Computed values

Task: estimate the r²SCAN result for EuCoOSe (space group P6_3mc).
Answer: mean net atomic charge of Eu from Bader analysis 1.66 e, mean net atomic charge of Co from Bader analysis 0.79 e, mean net atomic charge of O from Bader analysis -1.34 e and mean net atomic charge of Se from Bader analysis -1.11 e

Task: estimate the r2SCAN+rVV10 result for K2MgPu2Se6 (space group C2/m).
Answer: shortest Mg–Se distance 2.78 Å, shortest Pu–Se distance 2.82 Å and shortest K–Se distance 3.28 Å